DFT results

Mn<sub>3</sub>SiC (Cmcm)
functional: r2SCAN
mean interband ε2 from 800 to 2500 nm: 32

Zr<sub>2</sub>IrPt (Amm2)
functional: r2SCAN
states at the Fermi level: 0.74 per eV per atom

CuBC4N4 (P-43m)
functional: r2SCAN
energy above hull: 492 meV/atom
cohesive energy: 5.76 eV/atom
density: 1.90 g/cm³
measured: density 1.94 g/cm³ (experimental density, not X-ray)

PtSn<sub>2</sub> (P2<sub>1</sub>/c)
functional: r2SCAN
interband ε2 (3 eV): 18
interband ε2 (5 eV): 6.2

distrontium germanide (Sr<sub>2</sub>Ge) (P6<sub>3</sub>/mmc)
functional: r2SCAN
mean Bader charge (Sr): 1.23 e
mean Bader charge (Ge): -2.46 e

SrYCuSe<sub>3</sub> (Pnma)
functional: r²SCAN shifted to the HSE06 gap
refractive index at long wavelengths: 2.54
electronic permittivity: 6.46
refractive index at 589 nm: 2.75
birefringence at long wavelengths: 0.071
birefringence at 589 nm: 0.084
onset of direct absorption at 1 per μm: 2.59 eV

K<sub>2</sub>Cd<sub>2</sub>Si<sub>2</sub>O<sub>7</sub> (P-31m)
functional: r2SCAN
field gradient Vzz (K): -4.07 ×10²¹ V/m²
field gradient's asymmetry (K): 0.00
quadrupole coupling size (K): 5.93 MHz
highest NQR line (K): 2.97 MHz
field gradient Vzz (Cd): -1.20 ×10²¹ V/m²
field gradient's asymmetry (Cd): 0.00

Ti2MoSn (P4/mmm)
functional: r2SCAN
unscreened plasma energy of free electrons: 3.40 eV
least unscreened plasma energy over polarisations: 3.24 eV
lowest plasmon: 17.77 eV
sunlight absorbed by an opaque piece: 43 %
daylight through a 10 nm film: 17 %
width of hyperbolic range: 0.00 eV

arsenic dioxide (AsO<sub>2</sub>) (P-1)
functional: r²SCAN with spin–orbit coupling
r2SCAN gap with the coupling: 3.72 eV

SrFeGa<sub>4</sub> (Pmma)
functional: r2SCAN
states at the Fermi level: 0.37 per eV per atom

La3ScIn2 (Cmmm)
functional: r2SCAN
field gradient Vzz (Sc): 1.67 ×10²¹ V/m²
field gradient's asymmetry (Sc): 0.98
quadrupole coupling size (Sc): 8.87 MHz
highest NQR line (Sc): 1.70 MHz
field gradient Vzz (In): -3.73 ×10²¹ V/m²
field gradient's asymmetry (In): 0.51

HfZrTi<sub>2</sub>P<sub>2</sub> (I4mm)
functional: r2SCAN
reflectance (450 nm): 49 %
reflectance (550 nm): 51 %
reflectance (633 nm): 55 %
reflectance (650 nm): 56 %

Tm<sub>5</sub>Ir<sub>3</sub> (P4/ncc)
functional: r2SCAN
states at the Fermi level: 0.56 per eV per atom

CaZnGe (P6<sub>3</sub>/mmc)
functional: r2SCAN
bulk modulus: 57 GPa

Y<sub>5</sub>Pd<sub>2</sub>Sn (I4/mcm)
functional: r2SCAN
interband ε2 (3 eV): 7.7
interband ε2 (5 eV): 7.5

BaInAs (Pnma)
functional: r²SCAN+rVV10
nearest neighbours (In–As): 2.69 Å
nearest neighbours (Ba–As): 3.24 Å